We ran r2SCAN on monoclinic CrGeF4 (No. 15) (at a pressure of 3 GPa) and found that its V/N is 13 Å³/atom. We ran HSE06 on monoclinic Pd3Cu7 (No. 12) (-1.2% strain applied along the [001] axis) and found that its V/N is 13 Å³/atom.